We ran hybrid DFT (HSE06) on Mg5CrS6 (C2/m) and found that its electronic permittivity is 5.36, its refractive index is 2.32, its birefringence is 0.008, its reflectance below the gap is 0.157 and its electronic polarisability is 29.7 Å³ per formula unit.